DFT results

| Crystal | Space group | Functional | Calculated direct band gap [eV] |
|---|---|---|---|
| HfZr₃S₈ | P4̄m2, No. 115 | GGA-PBE | 0.869 |